Calculated properties

monoclinic MgO6V2 (space group C2/m, monoclinic), Zn_V, 1 in every 6 substituted by DD-r2SCANH -> calculated gap between the highest occupied and lowest unoccupied levels 2.630 eV